{"compound": "AlN(0001), with three F for every four top Al atoms", "system": "N atom (bonded to H and 2 C, and to Al of the surface; donating 2 H bonds to F) of intact adsorbed HNMe2, coverage 1.00 per nm²", "method": "r2SCAN+rVV10", "remark": "the slab has an unscreened polarization field; a bond of the surface opens", "length of the N–H bond [angstrom]": 1.03, "shortest N–C bond length [angstrom]": 1.49, "largest bonded N–C distance [angstrom]": 1.50, "bond length between adsorbate N and surface Al [angstrom]": 2.00, "shortest H···acceptor distance for H-bonds donated to F [angstrom]": 2.01, "height z (z = 0 at the top heavy atom of the adsorbate-free surface) [angstrom]": 0.3}
{"compound": "bare Cu(111)", "system": "N atom (in H3N2; bonded to 2 H and N, and to Cu of the surface) of the adsorbed product of the step N2H4 → NHNH2* + H* (N2H4 dissociates at a bond to H), coverage 1.14 per nm²", "method": "r2SCAN+rVV10", "remark": "the product may have lower forms", "length of the N–H bond [angstrom]": 1.02, "N–N bond length [angstrom]": 1.45, "bond length between adsorbate N and surface Cu [angstrom]": 2.05, "height z (z = 0 at the top heavy atom of the adsorbate-free surface) [angstrom]": 2.0}